r2SCAN meta-GGA predicts that Rb2RhF6 in P-3m1 has a mean phonon frequency ⟨ω⟩ for Rb atoms of 80 cm⁻¹, a mean phonon frequency ⟨ω⟩ for Rh atoms of 271 cm⁻¹ and a mean phonon frequency ⟨ω⟩ for F atoms of 275 cm⁻¹.
r2SCAN+rVV10 predicts that SnICl in Pnma has a mean phonon frequency ⟨ω⟩ for Sn atoms of 77 cm⁻¹, a mean phonon frequency ⟨ω⟩ for I atoms of 73 cm⁻¹ and a mean phonon frequency ⟨ω⟩ for Cl atoms of 151 cm⁻¹.
r2SCAN meta-GGA gives Hf5Ge3 in P63/mcm a mean phonon frequency ⟨ω⟩ for Hf atoms of 123 cm⁻¹ and a mean phonon frequency ⟨ω⟩ for Ge atoms of 190 cm⁻¹.
r2SCAN meta-GGA gives Dy2BaO4 in Pnma a mean phonon frequency ⟨ω⟩ for Ba atoms of 113 cm⁻¹, a mean phonon frequency ⟨ω⟩ for Dy atoms of 140 cm⁻¹ and a mean phonon frequency ⟨ω⟩ for O atoms of 365 cm⁻¹.
r2SCAN meta-GGA predicts that YCaSe2F in P4/nmm has a phonon band centre of 166 cm⁻¹, a Debye temperature ΘD based on the mean phonon frequency ⟨ω⟩ of 319 K, a largest phonon DOS gap of 0 cm⁻¹, a zero-point energy of 30.9 meV/atom and a cV(298 K) of 0.383 J/(g K).
r2SCAN meta-GGA predicts that Ni3Zr3Sb4 in I-43d has a mean phonon frequency ⟨ω⟩ for Zr atoms of 138 cm⁻¹, a mean phonon frequency ⟨ω⟩ for Ni atoms of 198 cm⁻¹ and a mean phonon frequency ⟨ω⟩ for Sb atoms of 142 cm⁻¹.
r2SCAN+U+rVV10 gives NiO2 in P63mc a mean phonon frequency ⟨ω⟩ for Ni atoms of 378 cm⁻¹ and a mean phonon frequency ⟨ω⟩ for O atoms of 533 cm⁻¹.
r2SCAN meta-GGA predicts that γ''-Ni3Nb in I4/mmm has a mean phonon frequency ⟨ω⟩ for Nb atoms of 184 cm⁻¹ and a mean phonon frequency ⟨ω⟩ for Ni atoms of 194 cm⁻¹.
r2SCAN meta-GGA predicts that Ti2Si in I4/mcm has a mean phonon frequency ⟨ω⟩ for Ti atoms of 234 cm⁻¹ and a mean phonon frequency ⟨ω⟩ for Si atoms of 340 cm⁻¹.
r2SCAN meta-GGA gives Cr3RhN in Pm-3m a mean phonon frequency ⟨ω⟩ for Cr atoms of 216 cm⁻¹, a mean phonon frequency ⟨ω⟩ for Rh atoms of 125 cm⁻¹ and a mean phonon frequency ⟨ω⟩ for N atoms of 617 cm⁻¹.
r2SCAN+U gives Mg7FeSi4O16 in P-1 a mean phonon frequency ⟨ω⟩ for Mg atoms of 321 cm⁻¹, a mean phonon frequency ⟨ω⟩ for Fe atoms of 214 cm⁻¹, a mean phonon frequency ⟨ω⟩ for Si atoms of 593 cm⁻¹ and a mean phonon frequency ⟨ω⟩ for O atoms of 503 cm⁻¹.
r2SCAN meta-GGA predicts that Cu2AlBSe4 in I-4 has a mean phonon frequency ⟨ω⟩ for Cu atoms of 122 cm⁻¹, a mean phonon frequency ⟨ω⟩ for Al atoms of 313 cm⁻¹, a mean phonon frequency ⟨ω⟩ for B atoms of 520 cm⁻¹ and a mean phonon frequency ⟨ω⟩ for Se atoms of 175 cm⁻¹.
r2SCAN meta-GGA gives Ta2MgS4 in Imm2 a mean phonon frequency ⟨ω⟩ for Mg atoms of 211 cm⁻¹, a mean phonon frequency ⟨ω⟩ for Ta atoms of 156 cm⁻¹ and a mean phonon frequency ⟨ω⟩ for S atoms of 306 cm⁻¹.
r2SCAN meta-GGA gives Mn5Ge2 in Ibam a mean phonon frequency ⟨ω⟩ for Mn atoms of 166 cm⁻¹ and a mean phonon frequency ⟨ω⟩ for Ge atoms of 170 cm⁻¹.
r2SCAN meta-GGA gives Li4P2S6 in P-3m1 a mean phonon frequency ⟨ω⟩ for Li atoms of 245 cm⁻¹, a mean phonon frequency ⟨ω⟩ for P atoms of 413 cm⁻¹ and a mean phonon frequency ⟨ω⟩ for S atoms of 240 cm⁻¹.
r2SCAN meta-GGA predicts that Co2HfSi2 in I4/mmm has a mean phonon frequency ⟨ω⟩ for Hf atoms of 105 cm⁻¹, a mean phonon frequency ⟨ω⟩ for Co atoms of 256 cm⁻¹ and a mean phonon frequency ⟨ω⟩ for Si atoms of 384 cm⁻¹.